1. MoS2, recoiling S atom, 2H polytype, bonded to 3 Mo, 150-atom cell at 0 K, at r2SCAN+rVV10's lattice, kicked along [0.7 0.3 -1 0.48], 31° from pointing at a bonded neighbour, on a line that passes 0.8 Å from the S atom 4.4 Å ahead: r2SCAN molecular dynamics peak kinetic energy of any non-PKA atom (42.8 eV recoil) 8.9 eV, peak kinetic energy of any non-PKA atom (46.9 eV recoil) 9.2 eV, peak kinetic energy of any non-PKA atom (51.4 eV recoil) 9.5 eV
2. InGaZnO4, recoiling O atom, layered, Ga/Zn-ordered structure, axes b < a < c, bonded to 2 Ga and 2 Zn, 182-atom cell at 0 K, kicked about 3° off the line of one of its bonds, towards that neighbour, 3° from pointing at a bonded neighbour, 82° from the c axis, on a line that passes 0.1 Å from the Ga atom 1.9 Å ahead: r2SCAN molecular dynamics (remark: may be off, as a trajectory didn't conserve energy well) peak kinetic energy of any non-PKA atom (32.6 eV recoil) 16.4 eV, peak kinetic energy of any non-PKA atom (35.7 eV recoil) 18.2 eV
3. BN, N primary knock-on atom (PKA), hexagonal BN structure, bonded to 3 B, 192-atom cell at 0 K, at r2SCAN+rVV10's lattice, kicked about 3° off [11-20], 33° from pointing at a bonded neighbour, on a line that passes 0.1 Å from the N atom 2.5 Å ahead: r2SCAN molecular dynamics peak kinetic energy of any non-PKA atom (11.9 eV recoil) 2.7 eV, peak kinetic energy of any non-PKA atom (17.2 eV recoil) 3.8 eV, peak kinetic energy of any non-PKA atom (20.6 eV recoil) 4.4 eV, peak kinetic energy of any non-PKA atom (24.8 eV recoil) 5.2 eV, peak kinetic energy of any non-PKA atom (29.7 eV recoil) 5.9 eV, peak kinetic energy of any non-PKA atom (32.6 eV recoil) 6.3 eV
4. HfO2, Hf primary knock-on atom (PKA), baddeleyite structure, monoclinic, a < b < c, β = 99°, O coordination 7, 192 atoms at 0 K, recoil vector about 3° from [010], angle to nearest bond 38°, passing the O atom 1.6 Å ahead at a distance of 1.3 Å: r2SCAN molecular dynamics peak kinetic energy of any non-PKA atom (11.9 eV recoil) 0.7 eV, peak kinetic energy of any non-PKA atom (14.3 eV recoil) 0.7 eV, peak kinetic energy of any non-PKA atom (17.2 eV recoil) 0.7 eV, peak kinetic energy of any non-PKA atom (20.6 eV recoil) 1.0 eV, peak kinetic energy of any non-PKA atom (24.8 eV recoil) 1.4 eV, peak kinetic energy of any non-PKA atom (29.7 eV recoil) 2.1 eV